{"compound": "C6H4ClNO3", "space_group": "P21/c", "method": "r²SCAN+rVV10", "VB1–VB2 splitting [eV]": 0.00}
{"compound": "YAg2GaS4", "space_group": "P1", "method": "r2SCAN", "VB1–VB2 splitting [eV]": 0.33}
{"compound": "Cl6KRb5", "space_group": "C2/m", "method": "r²SCAN+rVV10", "VB1–VB2 splitting [eV]": 0.00}
{"compound": "Ga2AsS4", "space_group": "P4/nnc", "method": "r2SCAN", "VB1–VB2 splitting [eV]": 0.00}
{"compound": "CaTmCuSe2S", "space_group": "Cmcm", "method": "r2SCAN", "VB1–VB2 splitting [eV]": 0.00}
{"compound": "Na2O7Sb4", "space_group": "C2/c", "method": "r2SCAN", "VB1–VB2 splitting [eV]": 0.02}
{"compound": "Na2NiO6Te", "space_group": "P-31c", "method": "r²SCAN+U", "VB1–VB2 splitting [eV]": 0.00}
{"compound": "Ba3O9Sb2Sr", "space_group": "P-3m1", "method": "r2SCAN", "VB1–VB2 splitting [eV]": 0.00}
{"compound": "TlAg2YBr6", "space_group": "R3", "method": "r²SCAN+rVV10", "VB1–VB2 splitting [eV]": 0.00}
{"compound": "BaLaAuS3", "space_group": "Pnma", "method": "r²SCAN+rVV10", "VB1–VB2 splitting [eV]": 0.02}
{"compound": "ScNiAs", "space_group": "F-43m", "method": "r2SCAN", "VB1–VB2 splitting [eV]": 0.00}
{"compound": "CsCeAgSe3", "space_group": "P21/m", "method": "r²SCAN+rVV10", "VB1–VB2 splitting [eV]": 0.33}
{"compound": "BaO17Sc4Si5", "space_group": "P21/m", "method": "r2SCAN", "VB1–VB2 splitting [eV]": 0.00}
{"compound": "F7SnY", "space_group": "P21/c", "method": "r2SCAN", "VB1–VB2 splitting [eV]": 0.00}
{"compound": "Na4S8ScY3", "space_group": "R-3m", "method": "r2SCAN", "VB1–VB2 splitting [eV]": 0.00}
{"compound": "Li3In2(PO4)3", "space_group": "R-3", "method": "r2SCAN", "VB1–VB2 splitting [eV]": 0.00}
{"compound": "Cl4RbSnTl", "space_group": "I4mm", "method": "r²SCAN+rVV10", "VB1–VB2 splitting [eV]": 2.88}
{"compound": "ordered HgBr0.5Cl0.5", "space_group": "I4mm", "method": "r²SCAN+rVV10", "VB1–VB2 splitting [eV]": 0.72}
{"compound": "orthorhombic Ca2Sn", "method": "r2SCAN", "VB1–VB2 splitting [eV]": 0.59}
{"compound": "Br4NaRbSr", "space_group": "P21/m", "method": "r²SCAN+rVV10", "VB1–VB2 splitting [eV]": 0.00}
{"compound": "As2GaLiNa2", "space_group": "Cmce", "method": "r2SCAN", "VB1–VB2 splitting [eV]": 0.05}
{"compound": "BiCs2SbSr2", "space_group": "P4mm", "method": "r²SCAN+rVV10", "VB1–VB2 splitting [eV]": 0.00}
{"compound": "Ba4Cl5P", "space_group": "Immm", "method": "r²SCAN+rVV10", "VB1–VB2 splitting [eV]": 0.13}
{"compound": "AgBa4GaS6", "space_group": "P21/c", "method": "r²SCAN+rVV10", "VB1–VB2 splitting [eV]": 0.00}